cubic RuBa₂LiO₆ (Fm3̄m), (110) surface, 11.3 Å film | HISS | magnetization M: 0.10 μB/atom
tetragonal AlIn₂ScN₄ (I4̄), (100) surface, 7.2 Å film | PBEsol | surface energy per unit area: 2.91 J m⁻²
Ti9Zn3CN2 (P-3m1) | r²SCAN | volume: 13.9 A^3/atom
LiMnO4 (Cmcm), Cr substituting for Mn, 16.7% Cr | DD-PBE0 | calculated largest gap near E_F: 3.592 eV | calculated HOMO-LUMO gap: 3.592 eV | M_tot per cell: 1 μ_B | maximum local spin moment: 0.568 μ_B
tetragonal Y₃CBi (P4/mbm) | PET-OMat-S (machine-learned potential) | formation energy from the elements: -0.60 eV atom⁻¹
monoclinic WTi₂CaO₈ (C2/m), (100) surface, 3.5 Å film | HISS | calculated band-gap energy: 2.49 eV
Ba4Bi2S (C2/m), (010) surface, 9.6 Å film | WC (remark: doubtful: it includes the strain energy of another functional's geometry) | surface energy per unit area: 0.67 J m⁻²
orthorhombic Sc₄N₂Te₃ (Pnma), P atom occupying a Te lattice site (4-fold site), 1 in 12 | r²SCAN | a-axis length: 6.822 Å | b: 11.12 Å | c-axis length: 10.54 Å | average nearest-neighbor distance at the 4-coordinate dopant site: 2.738 Å | change in average atomic volume: -1.949 %